Calculated properties

Formula, Case, Functional, Remark, net number of Si atoms deposited per unit area per cycle at 300 °C [atoms/nm²], net number of Ti atoms deposited per unit area per cycle at 300 °C [atoms/nm²], net number of Si atoms deposited per unit area per cycle at 400 °C [atoms/nm²], net number of Ti atoms deposited per unit area per cycle at 400 °C [atoms/nm²]
"thermal ALD of TiSi2 on Si-terminated C49-TiSi2(021) (axes a < c < b) from Ti(N(CH3)2)3Cp, then SiH3N(CH3)2", "doses: 10 Pa for 2 s then 100 Pa for 10 s, with 5 s purges", a mean-field microkinetic model on optB88-vdW//rev-vdW-DF2 (worse than guessing on published processes), "this model missed its lab check; the model has no sink for the precursor's carbon, so any that stays limits growth; no growth of TiSi2, with solid SiC favoured; that may be false, as this functional puts deposition too far uphill", 0.00, 0.00, 0.00, 0.00